Simulation summary

In₃GaAl₂P₂As₄ in P1 was studied in PBEsol (remark: doubtful), where its ε∞ (isotropic average) equals 11.69 and its directionally averaged long-wavelength refractive index equals 3.419.
Within r2SCAN+D3(BJ)-ATM, NaBa₂AgBr₆ in R3 is found to have an ε∞ (isotropic average) of 3.126, a directionally averaged long-wavelength refractive index of 1.768 and a birefringence n∥ − n⊥ relative to the optic axis of -0.022.